Calculated properties

Lu2HgO4 in C2/m
functional: r²SCAN
Hg-site Vzz: -61.8 ×10²¹ V/m²
Hg quadrupolar asymmetry parameter ηQ: 0.19
Hg quadrupolar coupling magnitude: 578 MHz
frequency of the uppermost Hg NQR line: 291 MHz

Ca3Mg2Au3 in P6_3/mcm
functional: r²SCAN
Au-site Vzz: 21.2 ×10²¹ V/m²
Au quadrupolar asymmetry parameter ηQ: 0.22
Au quadrupolar coupling magnitude: 281 MHz
frequency of the uppermost Au NQR line: 142 MHz